Computed values

MS2 run on alpha-lithium magnesium nitride [F4̄3m, cubic], Pb incorporated on the Li sublattice (PbLi), sublattice concentration 1/16 (remark: doubtful: the moment doesn't fit the electron count, so bands are partly filled on this k-mesh) finished: M_tot per cell = 0.778 μB, maximum local spin moment = 0.067 μB